| formula | functional | remark | log10 k_f(200 °C) in s⁻¹ | log10 k_f(300 °C) in s⁻¹ | log10 k_f(400 °C) in s⁻¹ | 300 °C reverse rate constant, log10(k/s⁻¹) |
|---|---|---|---|---|---|---|
| the reaction cyclo[CCCH2CH2CH(O)CCHCH]* → CHCHCCH(O)CH2CH2CC* on Ir(100) | harmonic transition-state theory on r²SCAN+rVV10//rev-vdW-DF2 | the same calculation in rev-vdW-DF2 missed its lab check on barriers | 4.8 | 6.3 | 7.4 | -3.1 |